Simulation summary

Formula  Space group  Method  Result
Nd2Zn17  R-3m  r²SCAN  unscreened plasma frequency 4.14 eV; root mean square (RMS) electron velocity on the Fermi surface 7.27 ×10⁵ m/s; product of resistivity and mean free path 21.7 ×10⁻¹⁶ Ω m²; ωp,min 4.09 eV; ωp,max 4.24 eV; figure of merit ρλ along the optimal transport axis 21.3 ×10⁻¹⁶ Ω m²
Pu2BrCl3  C2/m  r2SCAN+U  energy above the ground-state hull 39 meV per atom; mass per unit volume 5.51 g cm⁻³